Computed values

With HSE06, we obtain for a (11$\bar{2}$0)-oriented KMnSbI$_{6}$ surface (P312) (11.3 Å film) a mean distance to the nearest neighbour of 2.888 Å, a distance between the film's outermost nuclei of 11.67 Å and a shortest distance between two atoms of 2.676 Å.

Calculations on a (10$\bar{1}$0) slab of Sc$_{6}$MnAs$_{2}$ (about 12 Å thick (on the ordered crystal's own axes), with Hf for the outermost Sc) with PBEsol yield a mean distance to the nearest neighbour of 2.683 Å, a height between the outermost atoms of 10.64 Å and a distance from a replaced site to the nearest atom of the rest of the film of 2.598 Å.